CaIn2Se4 (#82) / GGA-PBE / formation energy -0.94 eV/atom
SrNbO2Te (#123) / LDA / formation energy -1.97 eV/atom
FeTaSe2Te2 (P-6m2) / rVV10 / formation energy -0.36 eV/atom
eitelite Na2MgC2O6 / PW91 (remark: doubtful: it includes the strain energy of another functional's geometry) / formation energy -1.93 eV/atom
YSbTe4 (#187) / SevenNet-0 (machine-learned potential) (remark: doubtful: it includes the strain energy of another functional's geometry) / formation energy -0.54 eV/atom
PdNi (R-3m) / MACE-MPA-0 (machine-learned potential) / formation energy 0.07 eV/atom
WMoSe4, freestanding sheet / GGA-PBEsol / formation energy -0.64 eV/atom
AuMg (#194) / r²SCAN / formation energy -0.48 eV/atom